Within r²SCAN, a (100)-oriented surface of monoclinic AgInSn3 [C2/m] (9.2 Å thick) is found to have an average nearest-neighbor distance of 2.869 Å, a z_max − z_min of the slab's atomic positions of 7.915 Å and a smallest interatomic separation of 2.838 Å.